Simulation summary

Compound & Symmetry & Method & Remark & Result \\
\hline
Sc7CI12 & R3 & r2SCAN+rVV10 & - & log moment slope with log volume 1.43; hydrostatic bulk modulus 21.9 GPa \\
SmCrO4 & I4122 & r2SCAN+U & - & electron effective mass 4.10 m_e \\
N$_{4}$ScZr$_{4}$ & #87 & r²SCAN & - & electrons per atom (filled shells, Sc 3d) 1.7; band centre from the Fermi level (filled shells, Sc 3d) -2.48 eV; electrons per atom (filled shells, Zr 4d) 2.6; band centre from the Fermi level (filled shells, Zr 4d) -3.59 eV; electrons per atom (filled shells, N 2p) 4.1; band centre from the Fermi level (filled shells, N 2p) -5.13 eV \\
Sc4Rh3Ge & Pmmm & r²SCAN & - & plasma frequency 4.16 eV; rms Fermi velocity 5.50 ×10⁵ m/s; resistivity times mean free path 16.4 ×10⁻¹⁶ Ω m²; lowest plasma frequency 3.76 eV; highest plasma frequency 4.48 eV; resistivity times mean free path along best axis 15.2 ×10⁻¹⁶ Ω m² \\
CrMo$_{4}$Ta$_{5}$ & #123 & r²SCAN & - & permittivity at 633 nm (ε1) -1.4; permittivity at 633 nm (ε2) 17 \\
CTa$_{2}$Zn & #194 & r²SCAN & - & quadrupole coupling size (Zn) 24.3 MHz; highest NQR line (Zn) 7.29 MHz; field gradient Vzz (C) 0.24 ×10²¹ V/m²; field gradient's asymmetry (C) 0.00 \\
Br$_{3}$GaIn$_{2}$ & #71 & r2SCAN+rVV10 shifted to the HSE06 gap & - & refractive index at 589 nm (along a) 2.78; refractive index at 589 nm (along b) 2.80; refractive index at 589 nm (along c) 2.84 \\
FeGaHfRu & #119 & r²SCAN & - & electrons per atom (filled shells, Ga 4s) 1.1; band centre from the Fermi level (filled shells, Ga 4s) -7.47 eV; electrons per atom (filled shells, Ga 4p) 2.4; band centre from the Fermi level (filled shells, Ga 4p) -3.51 eV \\
LiSScSe & #160 & r²SCAN & - & volume 19 Å³/atom \\
EuFe$_{2}$P$_{2}$ & #139 & r²SCAN & - & elastic constant (C11) 169 GPa; elastic constant (C12) 33.7 GPa; elastic constant (C13) 43.9 GPa; elastic constant (C33) 75.0 GPa; elastic constant (C44) 45.8 GPa; elastic constant (C66) 70.4 GPa \\
CuPrSe$_{2}$ & #14 & HSE & 4f levels left out & calculated least direct gap 1.60 eV \\
Ni2PtGe & I4/mcm & r²SCAN & - & quadrupole coupling size (Ge) 16.7 MHz; highest NQR line (Ge) 2.78 MHz \\
(C$_{4}$H$_{8}$N$_{10}$)Cl$_{2}$·2H$_{2}$O & #2 & r2SCAN+rVV10 & - & mean Bader charge (C) 1.41 e; mean Bader charge (H) 0.50 e; mean Bader charge (O) -1.23 e; mean Bader charge (N) -0.77 e; mean Bader charge (Cl) -0.75 e \\
Ga$_{2}$NiRh & #123 & r²SCAN & - & colour CIELAB (L*) 75; colour CIELAB (a*) 1; colour CIELAB (b*) -3; colour CIELAB (C*) 3 \\
NbP & I41md & r²SCAN & - & absorption of a small sphere in water (400 to 700 nm) 11 μm²/μm³; absorption of a small sphere in water (700 to 1350 nm) 3.9 μm²/μm³ \\
Ag$_{2}$CaGeS$_{4}$ & #121 & r²SCAN & - & electron density of states mass 0.26 m_e; effective density of conduction states at 300 K 3.3e+18 per cm³; distance to the next conduction band 1.30 eV; hole mass 0.42 m_e; hole density of states mass 0.53 m_e; effective density of valence states at 300 K 9.7e+18 per cm³ \\
Au6Al2Sn & C2/m & r²SCAN & - & reflectance (450 nm) 67 %; reflectance (550 nm) 70 %; reflectance (633 nm) 76 %; reflectance (650 nm) 76 % \\
AsIrZr & #44 & r²SCAN & - & colour CIELAB (L*) 74; colour CIELAB (a*) 4; colour CIELAB (b*) -3; colour CIELAB (C*) 5 \\
CIrMgRh$_{2}$ & #123 & r²SCAN & - & states at Fermi level with spin-orbit coupling 0.63 per eV per atom; cohesive energy with spin-orbit coupling 5.43 eV/atom \\
ZrW6Mo5 & Immm & r²SCAN & - & electrons per atom (filled shells, Zr 4d) 3.3; band centre from the Fermi level (filled shells, Zr 4d) -2.38 eV; electrons per atom (filled shells, W 5d) 4.8; band centre from the Fermi level (filled shells, W 5d) -2.72 eV; electrons per atom (filled shells, Mo 4d) 5.2; band centre from the Fermi level (filled shells, Mo 4d) -2.86 eV \\
NaMnPaS4 & Imma & r²SCAN & - & band centre from the valence band top (filled shells, S 3p) -2.63 eV \\
Ce$_{2}$S$_{5}$Zr & #62 & r²SCAN & - & electron mass (along b) 0.81 m_e; electron mass (along c) 1.5 m_e; electron mass (along a) 2.1 m_e \\
Co$_{2}$Hf$_{3}$Zr & #42 & r²SCAN & - & volume 18 Å³/atom \\
HfSe$_{3}$ & #11 & r2SCAN with spin–orbit coupling & - & valence spin splitting 0.00 meV; valence spin splitting coefficient α 0.00 eV Å; conduction spin splitting 0.00 meV; conduction spin splitting coefficient α 0.00 eV Å \\
Ag2MnTeO6 & R3 & r2SCAN+U & - & hole mass (in the ab plane) 4.2 m_e; hole mass (along c) 2.5 m_e \\
Au$_{5}$GaMg & #123 & r²SCAN & - & mean interband ε2 from 800 to 2500 nm 27 \\
K$_{2}$NpRb$_{3}$S$_{6}$ & #12 & HSE & - & calculated least direct gap 1.86 eV; calculated band gap with spin-orbit coupling 1.51 eV; calculated least direct gap with spin-orbit coupling 1.52 eV \\
FeB4O7 & P21/m & r2SCAN+U & - & Curie Weiss temperature -14 K \\
Hf$_{3}$NbSe$_{8}$ & #166 & r2SCAN+rVV10 & - & sizes of spin moments (with spin-orbit coupling, Nb) 0.29 μB \\
GeNa$_{2}$P$_{2}$Sn & #156 & r2SCAN+rVV10 & - & nearest neighbours (Ge–P) 2.46 Å; nearest neighbours (Sn–P) 2.56 Å; nearest neighbours (Na–P) 2.93 Å \\
CrMnRu & Imma & r²SCAN & - & mean Bader charge (Cr) 0.44 e; mean Bader charge (Mn) 0.11 e; mean Bader charge (Ru) -0.55 e \\
CoSn$_{2}$Ta$_{6}$ & #189 & r²SCAN & metallic, and in good metals electrons carry most of the heat & bulk over shear modulus 2.52; longitudinal sound speed 4.50 km/s; transverse sound speed 2.29 km/s; mean sound speed 2.57 km/s; Debye temperature 292 K; minimum lattice thermal conductivity 0.74 W/(m K) \\